DFT results

Calculations on Ru_Co in CoGeMn2 in F-43m (1 out of 8) with r2SCAN (remark: doubtful: the run may have ended in a false, metastable or unconverged electronic or spin state) yield a length of lattice vector a of 5.921 Å and an average distance from the dopant site to its 8 nearest neighbors of 2.678 Å.
With r2SCAN, we obtain for N_O (next to 2 Ti and 1 W) in O4TiW in I-4m2 (with 5% nitrogen) (remark: doubtful: the cells may differ in a second way, such as a distortion that only some of them made, so their differences needn't come from the stated change) a length of lattice vector a of 3.894 Å, a lattice parameter c of 9.009 Å and a relative change in mean atomic volume of 4.151 %.